Simulation summary

Within DFT (r2SCAN), an O atom (bonded to 2 In and 1 Zn; 3.17 Å from the defect) at an O vacancy (charge +2; the missing O was bonded to 1 In, 1 Ga and 1 Zn; nearest metals Ga at 2.4 Å, Zn at 2.6 Å, In at 2.6 Å, Ga at 2.8 Å and Ga at 2.9 Å) in amorphous InGaZnO_x (In/Ga/Zn molar ratio 1/4/1) (remark: such values missed their lab check; a learned potential made the glass) is found to have an electric quadrupole coupling constant C_Q of the O-17 nucleus of 4.76 MHz and an EFG asymmetry parameter η of 0.37.